formula & symmetry & system & method & remark & orbital contribution to the transverse MR ratio (3-axis avg., B·λ = 100 T·nm) [%] & orbital contribution to the transverse MR ratio (3-axis avg., B·λ = 1000 T·nm) [%] & three-axis-averaged longitudinal orbital magnetoresistance at Bλ = 100 T·nm [%] & three-axis-averaged longitudinal orbital magnetoresistance at Bλ = 1000 T·nm [%] \\
\hline
rock-salt TiC & Fm-3m & r2SCAN structure & r²SCAN + Boltzmann transport with a constant mean free path & not checked against measurements & 1.1 & 52 & 0.095 & 1.9 \\
Cu$_{2}$HfIn & No. 225 & r2SCAN-optimized geometry & HSE06 + Boltzmann transport with a constant mean free path & not checked against measurements & 0.21 & 11 & 0.28 & 14 \\
LaNiP & P63/mmc & r2SCAN structure & r²SCAN+SOC + Boltzmann transport with a constant mean free path & not checked against measurements & 2.9 & 94 & 0.20 & 3.8 \\
LaAuSb$_{2}$ & No. 129 & r2SCAN-optimized geometry & HSE06 + Boltzmann transport with a constant mean free path & not checked against measurements; without dispersion, so weakly bound layers or chains may lie too far apart & 2.0 & 67 & 0.98 & 12 \\